DFT results

- zinc-blende InP in F-43m, -2% uniaxial strain along [111]: RPBE computed smallest direct gap 0.419 eV; vs expt.: unstrained InP (zincblende, F-43m): band gap 1.42 eV (0 K)
- rhombohedral alumina (Al2O3) in R-3, No. 148, ε_biax = -3% in the (0001) plane: mBJ computed smallest direct gap 8.053 eV; vs expt.: unstrained Al2O3 (α, R-3c): band gap 8.8 eV (300 K)